{"compound": "wurtzite GaN", "space_group": "P63mc", "system": "Mo on Ga's site, charge +1, spin 1, about C3v symmetry, nucleus: Ga with 4 N at 1.93 to 1.98 Å, 3.24 Å from the atom with the most spin, mean of 6 alike", "method": "DD-PBE0 on HSE06 geometries", "remark": "the isotropic part lacks core polarization", "⁶⁹Ga isotropic hyperfine coupling [MHz]": 43.0, "b(⁶⁹Ga) (axial hf term, A∥ = a + 2b) [MHz]": 2.51}